At the r²SCAN+rVV10 level, monoclinic Fe1 Nb1 Te2 (P2_1/c) shows an absorptance averaged over the solar spectrum in the opaque limit of 58 %, a luminous transmittance T_lum for a 10 nm thin film of 32 %, a hyperbolic spectral bandwidth Δ(ħω) of 0.00 eV and an average interband dielectric loss factor ε″ over the 800–2500 nm band of 16.
According to r2SCAN meta-GGA, ZrTiSn (Pnma) has a modulus of the Ti atomic spin moment with SO coupling of 0.87 Bohr magnetons and a spin contribution to the total magnetic moment with SOC of 1.09 μB per formula unit.
According to r²SCAN+rVV10, monoclinic I3 Ir1 (C2/m) has a mean atoms-in-molecules (AIM) basin volume for Ir of 18.4 Å^3 and a mean atoms-in-molecules (AIM) basin volume for I of 37.6 Å^3.
According to r2SCAN meta-GGA, tetragonal Au1 Sc2 Zn1 (P4/mmm) has a resistivity × MFP, worst axis of 28.8 ×10⁻¹⁶ Ω m².
According to r2SCAN meta-GGA, trigonal H6 Ir1 K2 Li1 (P-3m1) has a size of the Li NMR quadrupolar coupling C_Q of 0.305 MHz, a max. NQR freq. (Li) of 0.152 MHz, a main component V_zz of the EFG tensor at H of 1.13 ×10²¹ V/m², a quadrupole asymmetry parameter for hydrogen of 0.12, a size of the H NMR quadrupolar coupling C_Q of 0.078 MHz and a max. NQR freq. (H) of 0.061 MHz.
According to r2SCAN meta-GGA, La2RhPdP2O2 (P-4m2) has a R(450 nm) of 28 %, a R(550 nm) of 34 %, a R(633 nm) of 27 % and a R(650 nm) of 26 %.
According to r2SCAN meta-GGA, Sr5In6 (P-6m2) has a 5s-projected electron count per In site in the occupied bands of 1.3, a DOS-weighted average of E − E_F over occupied In 5s states of -5.19 eV, a 5p-projected electron count per In site in the occupied bands of 2.7 and a DOS-weighted average of E − E_F over occupied In 5p states of -1.90 eV.
According to r²SCAN+rVV10 shifted to the HSE06 gap, triclinic C14H8CuF4N4O4 (P-1) has a principal refractive index at 589 nm (37° from b) of 1.53, a refractive index at 589 nm at 9° to the c axis of 1.79 and a n(589 nm) at 33° from the a axis of 1.85.
According to r2SCAN meta-GGA, orthorhombic Au1 La4 Ni3 (Pmm2) has a La 5d partial density of states at the Fermi level per eV per La atom of 0.93, a La 4f partial density of states at the Fermi level per eV per La atom of 0.094, a Ni 3d partial density of states at the Fermi level per eV per Ni atom of 0.30 and an Au 5d partial density of states at the Fermi level per eV per Au atom of 0.063.
According to r2SCAN meta-GGA, rhombohedral Al1 La2 Pd6 (R-3m) has a R(450 nm) of 52 %, a R(550 nm) of 52 %, a R(633 nm) of 46 % and a R(650 nm) of 46 %.
According to r²SCAN+rVV10, tetragonal Ag1 Gd1 Se2 (I4_1md) has a density of 7.14 g cm⁻³. As measured, Ag1 Gd1 Se2 (tetragonal, AgYbS2 type, I41md) has a density of 7.03 g/cm³ (X-ray).
At the r2SCAN meta-GGA level, hexagonal Rh2 Sn3 Ti3 (P-62m) shows a mean atoms-in-molecules (AIM) basin volume for Ti of 10.8 Å^3, a mean atoms-in-molecules (AIM) basin volume for Rh of 20.5 Å^3 and a mean atoms-in-molecules (AIM) basin volume for Sn of 23.0 Å^3.
At the r2SCAN meta-GGA level, Hf4GeSi (I422) shows a Hf 5d partial density of states at the Fermi level per eV per Hf atom of 0.47, a Ge 4s partial density of states at the Fermi level per eV per Ge atom of 0.013, a Ge 4p partial density of states at the Fermi level per eV per Ge atom of 0.079 and a Si 3p partial density of states at the Fermi level per eV per Si atom of 0.093.
According to r²SCAN+U+rVV10, orthorhombic Cu3 N2 O14 Pb2 Se2 (Cmc2_1) has a mean Bader effective charge Q_B of Pb of 1.52 e, a mean Bader effective charge Q_B of Cu of 1.17 e, a mean Bader effective charge Q_B of N of 0.88 e, a mean Bader effective charge Q_B of Se of 2.13 e and a mean Bader effective charge Q_B of O of -0.90 e.
At the r2SCAN meta-GGA level, monoclinic C3 Ge3 Nb2 Zr4 (C2/c) shows a resistivity × MFP, worst axis of 29.0 ×10⁻¹⁶ Ω m².
At the r2SCAN meta-GGA level, Ca2Ni3Si2 (Pmma) shows a ħω_p (intraband, unscreened) of 3.04 eV, a smallest principal Drude plasma energy ħω_p of 1.36 eV, a lowest plasmon excitation energy of 14.26 eV, a plasmonic figure of merit −ε′/ε″ at 633 nm of 0.32, an absorptance averaged over the solar spectrum in the opaque limit of 42 % and a luminous transmittance T_lum for a 10 nm thin film of 35 %.